DFT results

formula, space group, system, functional, remark, substitution energy [eV]
Mn2Mg2N, "Cmmm, #65", "Cd incorporated on the Mn sublattice (12-fold site), 1 out of 12", DFT (PBE), -, -1.19
GeSiO4, C2221, "Ga substituting for Ge, 1 in 4", WC, doubtful: it includes the strain energy of another functional's geometry, 2.38
AlGa5P6, "C222, #21", "C incorporated on the P sublattice (next to 4 Ga), 1 out of 12", WC, doubtful: it includes the strain energy of another functional's geometry, 2.90
TaNbN2, Imm2, "S substituting for N (next to 4 Nb and 2 Ta), 1 in 16", r2SCAN meta-GGA, -, 2.62
Si2CGe, "P3m1, #156", "S incorporated on the C sublattice, 1 out of 9", PBE+D3(BJ), doubtful: it includes the strain energy of another functional's geometry, -0.68
SnSi5Ge6, "Pmm2, #25", "Sb incorporated on the Ge sublattice (site 4 of 4), 1 out of 12", DFT (PBEsol), doubtful, 0.77
NbSi3C4, "P3m1, #156", "Ga incorporated on the Nb sublattice, 1 out of 4", DFT-LDA, doubtful: it includes the strain energy of another functional's geometry, 0.07
Cu2Sb, "P4/nmm, #129", "Ga incorporated on the Sb sublattice, 1 out of 8", PET-OMat-S (machine-learned potential), -, 0.09
Cd2AsP3, "C2, #5", "Ga incorporated on the Cd sublattice, 1 out of 8", DFT-LDA, doubtful: it includes the strain energy of another functional's geometry, 0.30
Mg16ScAl12, I-43m, "In substituting for Mg (16-fold site), 1 in 16", r2SCAN meta-GGA, -, 0.19
WTaS4, "P-3m1, #164", "N incorporated on the S sublattice (site 4 of 4), 1 out of 24", rev-vdW-DF2, -, 1.28
monoclinic LiBO2, -, "N incorporated on the O sublattice (4-fold site), 1 out of 16", DFT-LDA, doubtful: it includes the strain energy of another functional's geometry, 5.64
AlGa5Sb6, "P3m1, #156", "Pb incorporated on the Ga sublattice (site 4 of 5), 1 out of 15", PET-OMat-S (machine-learned potential), -, 0.98
GeSi4, C2/m, "As substituting for Ge, 1 in 6", DFT (PBE), doubtful: it includes the strain energy of another functional's geometry, 0.63
Al3Ga2Sb5, "C2, #5", "Cd incorporated on the Ga sublattice, 1 out of 6", PET-OMat-S (machine-learned potential), -, 0.47
MoWS3Te, "P3m1, #156", "Se incorporated on the S sublattice (site 1 of 3), 1 out of 12", rev-vdW-DF2, -, 0.58
TaAlSr2O6, "C2/m, #12", "Pb incorporated on the Al sublattice, 1 out of 4", DFT (PBEsol), doubtful, 8.80
Zr2CS MAX phase, -, "B incorporated on the C sublattice, 1 out of 8", DFT-LDA, doubtful: it includes the strain energy of another functional's geometry, 0.62
Zn4MgO5, "I4/mmm, #139", "Sn incorporated on the Zn sublattice (site 2 of 2), 1 out of 20", DFT (PBEsol), -, 2.12
L12 PtFe3, "Pm-3m, #221", "Cu incorporated on the Pt sublattice, 1 out of 8", DFT (PBEsol), -, 0.81
As3SbSe3Te3, "P1, #1", "Hf incorporated on the As sublattice (next to 3 Se and 3 Te), 1 out of 9", MACE-MPA-0+D3(BJ) (machine-learned potential), -, -2.69
SnNaSb, "P6_3mc, #186", "Si incorporated on the Sb sublattice, 1 out of 8", LAK, doubtful: it includes the strain energy of another functional's geometry, 1.04
SiSn, "Cm, #8", "Ge incorporated on the Si sublattice (site 5 of 5), 1 out of 15", r2SCAN meta-GGA, -, -0.22
ZnHgS2, "P3m1, #156", "Ag incorporated on the Hg sublattice (site 3 of 3), 1 out of 9", PET-OMat-S+D3(BJ) (machine-learned potential), -, 0.56
Cd2SeTe, "P3m1, #156", "Sb incorporated on the Te sublattice, 1 out of 9", DFT-LDA, -, 1.45
Mo2SeTe3, "P3m1, #156", "Sb incorporated on the Te sublattice (site 6 of 6), 1 out of 18", rVV10, -, 1.02
Ge2Sn3, "C2/m, #12", "Bi incorporated on the Ge sublattice (site 1 of 2), 1 out of 12", RPBE, doubtful: it includes the strain energy of another functional's geometry, 0.06
CaFCl, "P6_3/mmc, #194", "Sc incorporated on the Ca sublattice, 1 out of 8", r2SCAN meta-GGA, -, 2.13
ZnTe, "F-43m, #216", "Se incorporated on the Te sublattice, 1 out of 16", DFT (PBE), doubtful, -0.37
WN, "P6_3mc, #186", "Sb incorporated on the W sublattice, 1 out of 18", SevenNet-0 (machine-learned potential), -, 1.17
AlTi2N MAX phase, -, "O incorporated on the N sublattice, 1 out of 8", DFT (PBE), doubtful: it includes the strain energy of another functional's geometry, -1.22
As3P, R-3m, "Bi substituting for P, 1 in 8", DFT (PBEsol), -, 0.35